DFT results

1. TlCdRhCl6 (P312), -1% biaxial strain in the (10-10) plane: DFT (r2SCAN) energy relative to the unstrained cell 0.539 meV/atom, mean in-plane stress, positive in tension -0.302 GPa
2. RbHgAuS2 (Cmme): DFT-PBEsol volume 27.0 Å³ per atom
3. Sr2HfAlO6 (Fm-3m): DFT (LDA) volume 11.8 Å³ per atom
4. Na2AgBi (Cmcm): DFT-PBEsol mean electron mass 0.15 electron masses
5. Ga3NAs2 (I-4m2), +1% biaxial strain in the (001) plane: DFT-PBEsol (remark: without LO-TO splitting) top optical phonon 424 cm⁻¹
6. Cd2PtAg (P4/mmm): rev-vdW-DF2 calculated band gap 0.00 eV
7. ZrMo (P4/nmm): DFT (r2SCAN) resistivity at 300 K 25.8 μΩ cm
8. InCdF3 (Pm-3m): DFT (LDA) lowest optical phonon at the zone centre (negative if imaginary) -106.7 cm⁻¹